Calculations on Sn₃Sc₂Gd₃ (P6₃/mcm, hexagonal) with DFT-r2SCAN yield a ρ_calc of 7.05 g/cm3, an energy relative to competing phases of 13 meV/atom, an E_coh per atom of 4.53 eV per atom and a DOS(E_F) of 0.39 per eV per atom. With optB86b-vdW, we obtain for InHo₃O₆ (R3, rhombohedral) a ρ_calc of 8.39 g/cm3 and an energy relative to competing phases of 51 meV/atom. Calculations on HfCuRbTe₃ (Cmcm, orthorhombic) with r2SCAN+rVV10 yield a ρ_calc of 6.57 g/cm3, an E_coh per atom of 4.10 eV per atom and a DOS(E_F) of 0.027 per eV per atom. Calculations on AlLaCsAsTe₂ (Cmcm, orthorhombic) with DFT-PBE yield a ρ_calc of 4.68 g/cm3, an energy relative to competing phases of 84 meV/atom and an E_coh per atom of 3.78 eV per atom.